Computed values

Crystal & Symmetry & System & Functional & Remark & Result & observed \\
\hline
Mg2HgZnS4 & I-42m & Hg-site La & r2SCAN with HSE06 band edges & further charges may be stable & unpaired-spin count for q = +1 0.00; unpaired-spin count for q = 0 1 & - \\
Ba6ZnAl & I4/mmm & (101) slab, terminated by Ba over Al and, on the other side, terminated by Ba over Ba and Zn & DFT (r2SCAN) & - & average surface energy 0.40 J m-2; azimuthally averaged mean surface stress (tensile > 0) 0.4 N/m & - \\
antifluorite magnesium germanide & Fm-3m & (110) slab, terminated by Mg2Ge over Mg2Ge & DFT (r2SCAN) & - & Mg surface-atom displacement along the outward normal, referenced to the slab center -0.10 angstrom; Ge surface-atom displacement along the outward normal, referenced to the slab center 0.04 angstrom & - \\
CuAlTeS & Cc & (010) surface, ending in Cu over TeS & DFT (r2SCAN) & - & E_surf 0.4 J m-2 & - \\
C3H9AsN6O4 & P-1 & (010) slab, terminated by H over N & r2SCAN+rVV10 & - & E_surf 0.2 J m-2 & - \\
In2GeS4 & C2/m & (110) slab, terminated by a half layer of Ge over S, from the bulk band edges & DFT (r2SCAN) & - & electron affinity (EA) 4.4 eV & - \\
zincblende indium(III) phosphide & - & In-site Sn adjacent to a P-on-In antisite & DFT (r2SCAN) & - & lowest calculated energy vs. the NN pair (charge +3, separation 5.91 Å) -0.19 eV & - \\
Ba2Ta15O32 & R-3 & neutral Ba vacancy, μ_Ba at the Ba-rich limit & DFT (r2SCAN) & - & formation enthalpy 3.6 eV & - \\
tetragonal zirconium trialuminide & - & (101) slab, terminated by a half layer of Al over Al, Al, Al and Zr & DFT (r2SCAN) & - & WF 4.0 eV & ZrAl3 (phase not stated): work function = 3.31 eV (1400 K, approximate) \\
cesium hydrosulfide & I4/m & (211) slab, terminated by H over Cs2S2, from the bulk band edges & hybrid DFT (HSE06) & - & IP 5.1 eV & - \\
tetragonal STO & - & C_i migration, +4 charge state & hybrid DFT (HSE06) & - & migration barrier for 3D diffusion 2.17 eV & - \\
Ba6As2PN & P21/c & (011) slab, terminated by a half layer of Ba over BaAs, from the bulk band edges & r2SCAN+rVV10 & - & electron affinity (EA) 1.5 eV & - \\
Zn2Sn2SbP3 & C2 & (001) slab, terminated by a half layer of Sb over Zn, from the bulk band edges & r2SCAN+rVV10 & - & electron affinity (EA) 3.9 eV & - \\
Ag(NH3)Br & P21/m & (001) slab, terminated by H over 2 H, from the bulk band edges & hybrid DFT (HSE06) & - & electron affinity (EA) 2.1 eV & - \\
α-zinc pyrovanadate & - & Zn-site Pm & hybrid DFT (HSE06) & further charges may be stable; 4f levels left out & (0/+) CTL above the VBM 2.87 eV; (0/+) CTL below the CBM 1.17 eV & - \\
alpha-aluminum oxide & R-3c & Al-site Zr adjacent to O-site C & hybrid DFT (HSE06) & C_O–Zr_Al(+7) has rearranged away from the named sites; C_O–Zr_Al(+7) may not be converged; the host may rearrange around C_O–Zr_Al(+7) & metastable (6+/7+) CTL above the VBM 1.06 eV; metastable (6+/7+) CTL below the CBM 7.04 eV & - \\
Ca2Ir2Si & C2/c & (001) surface, ending in Si over Ca & DFT (r2SCAN) & - & WF 3.5 eV & - \\
silver thiogallate & Pna21 & interstitial S, Δμ at the growth limit of lowest defect ΔHf & r2SCAN with HSE06 band edges & - & formation energy in the +2 charge state with the Fermi level at the valence band maximum 0.76 eV; formation energy in the +1 charge state with the Fermi level at the valence band maximum 0.84 eV; formation energy in the 0 charge state with the Fermi level at the valence band maximum 1.51 eV; formation energy in the -1 charge state with the Fermi level at the valence band maximum 4.28 eV; formation energy in the -2 charge state with the Fermi level at the valence band maximum 5.88 eV & - \\
SrW0.25Cr0.75O4 & I41/a & random alloy & hybrid DFT (HSE06) & - & Ec(k ≈ (0.36, 0.54, 0)) − E_VBM 4.26 eV & - \\
Cd3BeSe4 & P-43m & Cd-site In & DD-RSH-CAM & - & (0/+) CTL above the VBM 2.58 eV; (0/+) CTL below the CBM 0.02 eV & - \\
titanite-type CaAlTaO5 & - & (11-2) slab, terminated by O over O and CaAlO, from the bulk band edges & hybrid DFT (HSE06) & - & electron affinity (EA) 3.2 eV & - \\
Sc3GaC & Pm-3m & neutral C vacancy, μ_C at the C-rich limit & DFT (r2SCAN) & - & formation energy before geometry optimization 2.44 eV; change in total magnetic moment 0.0 μ_B & - \\
C7H3AgN2O6 & P21/c & (011) slab, terminated by O (out of CO2) over O (out of C3O2), N, O, CH, H, CON, C, H, C3O (out of C3O2), CO (out of CO2) and CNH & r2SCAN+rVV10 & - & O surface-atom displacement along the outward normal, referenced to the slab center 0.06 angstrom & - \\
h-BN & P63/mmc & Be on B's site next to interstitial H & hybrid DFT (HSE06) & - & binding energy Eb (Be_B^- + H_i^+ ⇌ (Be_B–H_i)^0, energy cost of separating the pair) 1.85 eV; binding energy Eb (Be_B^- + H_i^- ⇌ (Be_B–H_i)^2-, energy cost of separating the pair) -0.51 eV & - \\
K3(SeO4)F & I4/mcm & K-site Sm, 8h position, fractional coordinates 0.19, 0.69, 0 & r2SCAN with HSE06 band edges & further charges may be stable & emission bandwidth at 300 K for hole capture by a center of charge 0 0.73 eV & - \\
monoclinic hafnia & P21/c & Hf-site La adjacent to Hf-site Ca & DFT (r2SCAN) & - & metastable (3-/2-) CTL above the VBM 0.88 eV & - \\
Al5C3N & P63mc & Al-site Si, Wyckoff position 2b at (1/3, 2/3, 0.08), growth conditions that minimize the defect formation energy & r2SCAN with HSE06 band edges & further charges may be stable & formation energy in the +1 charge state with the Fermi level at the valence band maximum -1.32 eV & - \\
Ba4ZrN4 & P-1 & (001) slab, terminated by Ba over BaN2, from the bulk band edges & hybrid DFT (HSE06) & The ionisation energy lies outside the usual range, so it may be wrong & IP 1.3 eV & - \\
YMoC2 & Pnma & dilute O solute on C's site & DFT (r2SCAN) & with a chemical potential of 0.0 eV for the replaced atom & E_sol relative to the pure solute element -4.88 eV & - \\
CsCdAsSe3 & P21/c & F on Se's site, site 4e at 0.21 0.11 0.47, in the growth that favours it most & r2SCAN+rVV10 with HSE06 band edges & further charges may be stable & formation energy in the +1 charge state with the Fermi level at the valence band maximum 0.03 eV; formation energy in the 0 charge state with the Fermi level at the valence band maximum 1.58 eV; formation energy in the -1 charge state with the Fermi level at the valence band maximum 3.09 eV & - \\
Ca2AgBiS4 & Fmm2 & Ca-site vanadium & r2SCAN with HSE06 band edges & - & (+/2+) CTL above the VBM 0.12 eV; (+/2+) CTL below the CBM 1.19 eV; (0/+) CTL above the VBM 0.51 eV; (0/+) CTL below the CBM 0.80 eV & - \\
WCo3 & Pmmn & (001) slab, terminated by 2 Co over Co & DFT (r2SCAN) & - & Co surface-atom displacement along the outward normal, referenced to the slab center -0.02 angstrom & - \\